Computed values

* wurtzite gallium(III) nitride, pair made of a N interstitial and a N interstitial, charge +2, Cs symmetry, local vibrational mode: the 5th highest of 8 found about its light atoms, in a phonon gap: r²SCAN (remark: the defect has a further local mode, which wasn't calculated) share of the mode's kinetic energy (on a Ga 1.93 Å from the defect's N) 0.03
* anatase polymorph of TiO2 doped substitutionally with 1 Y (for Ti) and interstitially with 1 Li per 8 formula units, relaxed to zero stress, lowest-energy configuration sampled, SG P1: r²SCAN+rVV10 (remark: not checked against measurements; functionals give different space groups) effective coordination number of Ti 5.7, largest displacement of Ti from its ideal site 0.30 Å, largest displacement of O from its ideal site 0.66 Å, mean bond length of Li 1.931 Å, shortest bond of Li 1.898 Å, effective coordination number of Li 5